First-principles data

Formula  System  Method  Remark  Result
Cl-covered Ge(001)-2×1  reaction PH3(g) + Cl* → PH2* + HCl(g) (exchange with a surface group; the two bonds swap partners) at a surface Sn atom next to Ge, lateral cell area of 2.56 nm²  rev-vdW-DF2//r2SCAN+rVV10  not checked against measurements  adsorption energy before reaction (negative if bound) -0.25 eV; reaction energy from separated reactants to separated products 0.14 eV; energy of the adsorbed products relative to the separated reactants, before desorption 0.09 eV; product desorption energy 0.05 eV
clean InN(000-1)-(2×2) with In adatoms  reaction N2H4(g) → N2H3* + H* (dissociative adsorption; N2H3 goes to the In adatom and H to the N rest atom) at an adatom and the nearest rest atom (bare In and bare N), lateral cell area of 1.30 nm²  rev-vdW-DF2//r2SCAN+rVV10  not checked against measurements  adsorption energy before reaction (negative if bound) -1.30 eV; product energy referenced to the separated reactants -2.25 eV
(01-12) GaF3 at the fivefold site  ligand transfer F* + HI → I* + HF, which hands I to a top Ga atom (originally bonded to 5 F), A = 2.01 nm² per surface cell  r2SCAN+rVV10  not checked against measurements  adsorption energy before reaction (negative if bound) -0.99 eV; ΔE from separated reactants to adsorbed products, prior to desorption -0.23 eV; energy of reaction from isolated reactants to desorbed products, with the surface in its most stable structure found -0.36 eV
a-SiO2 surface with an areal OH density of 4.1 × 10¹⁴ cm⁻²  reaction (O)2SiHCl* + H2O → (O)2SiH(OH)* + HCl (co-reactant's ligand exchange; following O-H* + SiHCl3 → O-SiHCl2* + HCl and then O-H* + O-SiHCl2* → (O)2SiHCl* + HCl; the grafted Si is bonded to two O of the surface), lateral cell size 1.45 nm²  r2SCAN+rVV10  not checked against measurements; one patch of a glass that a learned potential made  reactant adsorption energy (negative if bound) -0.59 eV; reaction energy from separated reactants to separated products -0.19 eV; energy of the separated products relative to the separated reactants for the best site identified -0.29 eV; reaction energy ΔE_r before product desorption, referenced to the separated reactants -0.53 eV; gaseous product desorption energy 0.35 eV
otherwise H-covered Ge(001) with a (2×1) reconstruction  reaction PH2C(CH3)3(g) → PH2* + C(CH3)3* (dissociative adsorption) at the two atoms of one dimer (bare Ge and bare Ge), lateral cell area of 2.56 nm²  r2SCAN+rVV10  not checked against measurements  adsorption energy before reaction (negative if bound) -1.51 eV; product energy referenced to the separated reactants -2.06 eV
OH-covered a-HfO2 with 6.7 OH nm⁻²  reaction O-AlMe2* + H2O → O-AlMe(OH)* + CH4 (co-reactant's ligand exchange; following O-H* + AlMe3 → O-AlMe2* + CH4; the grafted Al is bonded to one O and one OH of the surface), lateral cell area of 1.19 nm²  HSE06-D3(BJ)//r2SCAN+rVV10  not checked against measurements; one patch of a glass that a learned potential made  adsorption energy before reaction (negative if bound) -0.70 eV; ΔE_rxn from the separated reactants to the separated products, at the most favourable site found -1.98 eV
hydroxylated wurtzite ZnO(10-10) with 3.0 terminal OH, 3.0 bridging OH and 3.0 H2O per nm²  reaction O-H* + SiH3(NiPr2) → O-SiH3* + HNiPr2 (first ligand exchange), lateral cell area of 1.34 nm²  RPBE//r2SCAN+rVV10  not checked against measurements  adsorption energy before reaction (negative if bound) 0.38 eV; reaction energy from separated reactants to separated products 0.22 eV; ΔE_rxn from the separated reactants to the separated products, at the most favourable site found -0.64 eV; energy of the adsorbed products relative to the separated reactants, before desorption 0.40 eV; product desorption energy -0.19 eV
O(2×1)/Mo(110) (θ = 0.50 ML, threefold hollow)  reaction SiH3(NiPr2) → SiH3* + NiPr2* (dissociative adsorption), lateral cell area of 1.12 nm²  r2SCAN+rVV10  not checked against measurements  adsorption energy before reaction (negative if bound) -0.71 eV; product energy referenced to the separated reactants -0.38 eV; product energy referenced to the separated reactants, at the energetically preferred site found -1.39 eV
H-Si(110) surface with each top Si atom singly terminated  etch step (*Si)(*SiH)2Si(NH2) + H2O(g) → (*Si)(*SiH)Si(NH2)(OH) + *SiH2 (H2O breaking the Si-Si chain bond), 1.25 nm² slab model  RPBE//r2SCAN+rVV10  not checked against measurements  reactant adsorption energy (negative if bound) -0.10 eV; relative energy of the product (separated reactants = 0) 1.05 eV; net energy change from non-interacting reactants to product at the preferred site among those tested 1.03 eV
amorphous Al2O3 with 7.2×10¹⁴ F atoms/cm²  ligand transfer F* + HCOOH → HCOO* + HF, which hands HCOO to a top Al atom (originally bonded to 2 O and 2 F), A = 1.11 nm² per surface cell  ωB97M-V//r2SCAN+rVV10  not checked against measurements; one patch of a glass that a learned potential made; the surface is metastable, as it has a lower form  adsorption energy before reaction (negative if bound) -1.08 eV; energy of reaction from isolated reactants to desorbed products, with the surface in its most stable structure found -0.29 eV
β-Si3N4(0001) slab with 6.0 NH2 and 6.0 NH surface sites per nm²  reaction Ga-N-H* + TaCl5 → Ga-N-TaCl4* + HCl (next cycle's ligand exchange; following N-H* + GaMe3 → N-GaMe2* + CH4 and then N-GaMe2* + NH3 → N-GaMe(NH2)* + CH4 and then N-GaMe(NH2)* + NH3 → N-Ga(NH2)2* + CH4; the grafted Ga is bonded to one N and one NH2 of the surface), lateral cell size 1.50 nm²  RPBE//r2SCAN+rVV10  not checked against measurements  reactant adsorption energy (negative if bound) -0.94 eV; reaction energy from separated reactants to separated products -0.45 eV; energy of the separated products relative to the separated reactants for the best site identified -0.57 eV; reaction energy ΔE_r before product desorption, referenced to the separated reactants -0.51 eV; gaseous product desorption energy 0.07 eV
NH2/OH/NH-terminated a-Si2N2O (1.7, 3.4 and 3.4 groups/nm², respectively)  etch step (*NH)(*O)SiF2 + HF(g) → (*NH)SiF3 + *OH (HF breaking the Si-O back bond; once the site has reacted with 1 HF), Si site (starting bonds F 1.58, F 1.60, O 1.62, N 1.68 Å) whose 1.62 Å bond is broken, cell area 1.18 nm²  r2SCAN+rVV10  not checked against measurements; one patch of a glass that a learned potential made; one site of one small amorphous model; the surface is metastable, as it has a lower form  reactant adsorption energy (negative if bound) -1.03 eV; net energy change from non-interacting reactants to product at the preferred site among those tested -0.74 eV